First-principles data

PBEsol run on rutile ZnF2, ε_[100] = +1.6%, uniaxial finished: theoretical smallest direct gap = 3.362 eV [lab value: unstrained ZnF2 (P42/mnm): band gap 7.0 eV]
GW (G0W0 from PBE) run on wurtzite SiC, at a pressure of 15 GPa finished: theoretical smallest direct gap = 5.112 eV [lab value: SiC (cubic, F-43m) at ambient pressure: smallest direct gap 6.0 eV (300 K)]